Simulation summary

* Pt2Cu3Ga (Pmm2): r²SCAN imaginary dielectric function ε2 (interband only) at 0.5 eV 42, imaginary dielectric function ε2 (interband only) at 0.75 eV 36, imaginary dielectric function ε2 (interband only) at 1 eV 30, imaginary dielectric function ε2 (interband only) at 1.25 eV 24, imaginary dielectric function ε2 (interband only) at 1.5 eV 20, imaginary dielectric function ε2 (interband only) at 2 eV 22